First-principles data

Calculations on V<sub>4</sub>WMn<sub>3</sub> (#123) with r²SCAN yield a bulk modulus of 117 GPa.